First-principles data

Mo [Im-3m], step along [1-11] on the (110) surface, unreconstructed, one layer high by DFT-PBEsol (remark: the same calculation in r2SCAN+rVV10 missed its lab check) -> step formation energy per length (extrapolated to an isolated step from terraces 6.4 to 14.0 Å wide) 167.4 meV/Å